Task: estimate the HSE06//r2SCAN+rVV10 result for the removal of one surface atom as HfBr4(g) on initially clean monoclinic HfO$_2$($\bar{1}$11) with 6.9 HBr per nm² adsorbed (1.31 nm² surface cell) (remark: not checked against measurements; a rebuilt layer, which a real surface needn't reach; an upper bound).
Answer: energy cost of removal at the easiest site found, with any ligands abstracted from the surface 2.42 eV

Q: What does DFT (r2SCAN) give for N on O's site in amorphous In-Ga oxide (In:Ga = 2:1) (at an O site originally bonded to Ga at 1.87 Å, Ga at 1.92 Å, In at 2.24 Å) (remark: a learned potential made the glass; not checked against measurements, and a related check on crystals missed; a single hole may be bound too weakly; one site in one model; may include the glass's own relaxation)?
A: The effective U parameter (correlation energy) is -0.91 eV.

Q: What does DFT (r2SCAN) give for cubic germanium [Fd$\bar{3}$m] (isotropic in-plane tensile strain, (110) orientation, out-of-plane lattice spacing optimized)?
A: The change in volume when biaxially strained by 12% is 21.3 %, the change in volume when biaxially strained by 14% is 25.2 %, the change in volume when biaxially strained by 16% is 28.4 % and the change in volume when biaxially strained by 18% is 31.1 %.

Q: What does HSE06-D3(BJ)//r2SCAN+rVV10 give for the etch step (*Si)3Si• + CF3I(g) → (*Si)3SiI + CF3(g) (the dangling bond taking I from CF3I) on H-terminated Si(111) (one H per surface Si atom) (1.15 nm² surface cell) (remark: not checked against measurements)?
A: The adsorption energy E$_{ads}$ before reaction (negative = exothermic) is -0.40 eV, the overall reaction energy (isolated reactants to isolated products) is -0.86 eV, the reaction energy before product desorption (relative to isolated reactants) is -0.98 eV and the desorption energy E$_{des}$ of the volatile product is 0.12 eV.

Task: estimate the optB88-vdW//rev-vdW-DF2 result for the surface reaction SiBr$_3$I(a) → SiBr$_2$I(a) + Br(a) on the Si termination of TiSi(210) (unit cell axes b < c < a) (remark: the same calculation in rev-vdW-DF2 missed its lab check; it probably has a faster way to split; no saddle, as the path falls straight to the products; the top lies below the separated reactants or products).
Answer: energy barrier of the proposed pathway from the adsorbed reactant -0.06 eV and maximum energy along the proposed reaction path, relative to the gas-phase reactant -1.13 eV

Task: estimate the LAK on r2SCAN geometries result for an In atom (neighbours O at 2.11, 2.16, 2.18, 2.20, 2.24 and 2.28 Å; nearest metal Ga at 2.95 Å; 4.35 Å from the defect) at an O vacancy (charge +1; the missing O was bonded to 3 Ga; nearest metals Ga at 1.8 Å, Ga at 2.3 Å, Ga at 2.7 Å, Ga at 2.9 Å and Ga at 3.0 Å) in amorphous In-Ga oxide (In:Ga = 1:2) (remark: not checked against measurements; a learned potential made the glass; it may ionize in a larger cell; the isotropic part lacks core polarization; this form is never the stable one in HSE06).
Answer: isotropic part of the ¹¹⁵In hyperfine tensor 71.8 MHz, principal ¹¹⁵In hyperfine coupling constant of least magnitude 71.4 MHz, second-strongest principal hyperfine coupling to the indium-115 nucleus 71.4 MHz and largest-magnitude eigenvalue of the In-115 hyperfine matrix 72.5 MHz

Q: What does HSE06 on r2SCAN+rVV10 geometries give for monolayer NbOBr$_2$ (NbOI$_2$ type) (energy-minimized from a polar starting model) (remark: not checked against measurements)?
A: The calculated E$_g$ is 1.82 eV.

Task: estimate the LAK on r2SCAN geometries result for an O atom (bonded to 3 Ga; 3.08 Å from the defect) at an O vacancy holding one H (charge +1; as H on metal; the missing O was bonded to 3 Ga; nearest metals Ga at 1.8 Å, Ga at 2.0 Å, Ga at 2.3 Å, Ga at 3.3 Å and Zn at 3.4 Å) in amorphous Ga-Zn mixed oxide with a molar Ga-to-Zn ratio of 2:1 (remark: such values missed their lab check; a learned potential made the glass; the sign means little, as η is near 1).
Answer: ¹⁷O C_Q 4.35 MHz

Q: What does HSE06 + Boltzmann transport with a constant mean free path give for D024 TiPd$_3$ (r2SCAN-relaxed structure) (remark: the same calculation in r2SCAN missed its lab check)?
A: The Hall carrier density at 295 K from the absolute value of the average Hall coefficient is 0.740 ×10²² cm⁻³ and the Hall mobility per nm of mean free path at 295 K is 2.24 cm²/Vs.

Task: estimate the RPBE//rev-vdW-DF2 result for SiCl3 adsorbed on Ni/Si-terminated NiSi(010) (axes b < a < c) (remark: the same calculation in rev-vdW-DF2 missed its lab check).
Answer: energy of formation from HCl(g), SiH$_4$(g) and H$_2$(g) -2.30 eV

Q: What does ωB97M-V//r2SCAN+rVV10 give for the reaction In* + 3 F* + C2H6(g) → In vacancy + InF2(C2H5)(g) + HF(g) at a top In atom (originally bonded to 6 F) on InF$_3$(01$\bar{1}$2) slab (1.17 nm² surface cell) (remark: r2SCAN+rVV10 missed its lab check on which materials etch)?
A: The energy change of the overall reaction per etched atom is 5.29 eV.

Task: estimate the DFT (r2SCAN) result for Yb-doped, O-deficient tetragonal Hf$_{0.5}$Zr$_{0.5}$O$_2$ (P42/nmc) with Yb on 6.25% of cation sites and compensating vacancies on 1.56% of O sites (fully relaxed, single Hf$_{15}$Zr$_{15}$Yb$_2$O$_{63}$ SQS) (remark: not checked against measurements).
Answer: shortest edge length of the pseudo-cubic unit cell 5.088 Å, intermediate pseudo-cubic cell parameter 5.094 Å and longest cell edge in the pseudocubic setting 5.189 Å

Task: estimate the DFT (r2SCAN) result for a nearest-neighbor $\mathrm{F_{i}}$–$\mathrm{H_{i}}$ pair in monoclinic zirconium(IV) oxide (charge 0, atom: Zr with 7 O at 2.06 to 2.37 Å and 1 F at 2.35 Å, 2.4 Å from the defect).
Answer: ground-state q$_{Bader}$(Zr) 2.68 e and Bader charge difference Δq of Zr (defective minus pristine crystal) 0.02 e

Q: What does DFT (LDA) give for Y-doped rocksalt Al$_{0.83}$Sc$_{0.17}$N with 12.5% of the cation sites substituted (fully relaxed, single Al$_{34}$Sc$_8$Y$_6$N$_{48}$ SQS) (remark: not checked against measurements)?
A: The a lattice parameter is 4.231 Å.

Task: estimate the r2SCAN on r2SCAN+rVV10 geometries result for reacted Hf(NMe2)4 (split into C8H23HfN4 (on W) and H (on W)) on bare W(110) slab (adsorption density 0.88 nm⁻²) (remark: other products may be lower).
Answer: surface work function in the presence of the adsorbate 3.24 eV

Task: estimate the hybrid DFT (HSE06) result for an As dangling bond (backed by one As, one Ga and one In) with added OH near the interface of Al2O3 on As-terminated In0.5Ga0.5As(001) (0.9 Å beneath the top (001) surface of In$_{0.5}$Ga$_{0.5}$As, As-terminated, in contact with Al$_2$O$_3$, interface 1) (remark: one site in one model; a lower structure may be missing; the passivant doesn't stay bonded at the defect; the defect moves or rebonds away from this site; this method missed its lab check).
Answer: (-1/-2) charge transition level above the VBM of In$_{0.5}$Ga$_{0.5}$As 0.49 eV

Task: estimate the ωB97X-D3(BJ) result for the reactant complex of the gas-phase reaction CH3CH2OH + Si(NH2)(OSiH3)3 → NH3 + Si(OSiH3)3(OCH2CH3) (singlet; second reactant: a molecular model of an amino group on oxide; surface modeled: silicon oxynitride).
Answer: relative entropy at 298 K and 1 bar (vs. separated reactants) -186.6 J/(mol K) and sum of Hirshfeld atomic charges Σq over the fragment from reactant 1 0.06 e

Task: estimate the r2SCAN-D4//PBE0-D3(BJ) result for the gas-phase reaction SiH3(NMe2) → SiH3 + NMe2 (remark: not checked against measurements).
Answer: enthalpy of bond dissociation at 298 K 338.4 kJ mol⁻¹

Task: estimate the DFT (PBEsol) result for tetragonal CaBe$_2$Ge$_2$ [P4/nmm] (r2SCAN-relaxed structure).
Answer: ballistic-limit conductance per cross-sectional area, current crossing the (001) plane 0.117 ×10¹⁵ S/m², ballistic-limit conductance per cross-sectional area, current crossing the (100) plane 0.473 ×10¹⁵ S/m², ballistic-limit conductance per cross-sectional area, current crossing the (110) plane 0.423 ×10¹⁵ S/m², ballistic-limit conductance per cross-sectional area, current crossing the (101) plane 0.440 ×10¹⁵ S/m² and ballistic-limit conductance per cross-sectional area, current crossing the (111) plane 0.409 ×10¹⁵ S/m²

Task: estimate the ωB97M-V//ωB97X-D3(BJ) result for the gas-phase dissociation InMe2(NEt2)⁻ → InMe(NEt2) + CH3⁻ (remark: not checked against measurements).
Answer: fragmentation energy at 0 K 3.02 eV

Q: What does rev-vdW-DF2 give for splitting of chemisorbed SiI$_3$N(CH$_3$)$_2$ into adsorbed SiI$_2$N(CH$_3$)$_2$ and an iodine adatom on Si-terminated MoSi$_2$(112) with the tetragonal structure (remark: not checked against measurements)?
A: The energy of reaction with all species adsorbed separately is -1.68 eV.

Task: estimate the transition-state theory on r2SCAN+rVV10 result for the reaction PH3 → PH2* + H* (with the H going to the surface's O) on amorphous Al$_2$O$_3$ film surface with an areal OH density of 7.2/nm² (1.11 nm² supercell, gas pressure 10 Pa) (remark: this method missed its lab check on sticking probabilities; one patch of a glass that a learned potential made; other bonds change too; the slab has a lower form).
Answer: log10 of the reverse rate constant in s⁻¹ at 250 °C 7.1

Q: What does PBE0-D3(BJ)//ωB97X-D3(BJ) give for gaseous Re(O)Me (name: methyloxorhenium) (remark: not checked against measurements)?
A: The VEA is 1.06 eV.

Q: What does DD-PBE0 on HSE06 geometries give for the $\mathrm{V_{Ga}}$ defect in beta-gallium sesquioxide [C2/m] (charge 0, spin 1/2, on the Ga site with 4 O at a mean 1.84 Å, about C1 symmetry, nucleus: Ga with 5 O at 1.87 to 2.08 Å, part of the defect, 3.19 Å from the atom with the most spin) (remark: this charge is never the stable one)?
A: The e²qQ/h for ⁶⁹Ga is -27.1 MHz and the Voronoi spin population of the atom is -0.001 electrons.